Computed values

- Pb8Zr5Ti3O24 in Pm, substitutional nitrogen impurity at the oxygen site: r2SCAN, against HSE06's band edges defect's classical barrier to capture 0.68 eV, peak energy of the acceptor's emission 1.66 eV